bare amorphous InGaZnO4, surface Zn atom (bonded to 3 O, and to O of the adsorbate; 1.8 Å below the adsorbate-free surface's top heavy atom) beside intact adsorbed Mo(CO)6, coverage 0.86 per nm² by r²SCAN ΔSCF on r²SCAN+rVV10 geometries (remark: its lab check passed, but had no case like this; one small patch, and a learned potential made the glass) => Zn 2p3/2 binding energy shift relative to the substrate peak 0.62 eV, initial-state contribution to the Zn 2p3/2 core-level shift relative to the substrate peak 0.57 eV, relaxation contribution to the Zn 2p3/2 chemical shift with respect to the substrate peak 0.05 eV
SiO₂/4H-SiC structure (polar faces) after nitridation, C atom (bonded to 2 O at 1.37 to 1.39 Å and 2 Si at 1.90 to 1.92 Å; bonded to the added O; 0.5 Å into the 4H-SiC from the interface at the C face (000-1) of 4H-SiC) at interstitial O (charge 0; 0.5 Å into the 4H-SiC from the interface at the C face (000-1) of 4H-SiC) in a stack by r²SCAN ΔSCF on HSE06 geometries (remark: atoms' shifts narrowly missed their lab check; one small model of the interface; a lower structure may be missing) => C 1s BE shift (reference: mean peak position inside defect-free 4H-SiC) 3.84 eV
interstitial Mo in amorphous HfSiO₄, charge +3, Fermi level at mid-gap, mean over cells' lowest sites by r²SCAN+rVV10 on r²SCAN geometries (remark: not checked against measurements; a learned potential made the glass) => heat of solution relative to bulk Mo 1.95 eV, E_sol vs. isolated Mo atom -4.04 eV
amorphous ternary oxide containing indium and zinc in a mole ratio of 1 to 2, In atom (bonded to 4 O; to 5 O without the defect; 2.41 Å from the defect) at an O vacancy (charge +2; the missing O was bonded to 3 In and 2 Zn; nearest metals Zn at 2.2 Å, In at 2.4 Å, In at 2.4 Å, Zn at 2.4 Å and In at 2.6 Å) by LAK on r²SCAN geometries (remark: such values missed their lab check, which had only other elements; a learned potential made the glass) => ¹¹⁵In quadrupole coupling C_Q (eQV_zz/h) 173 MHz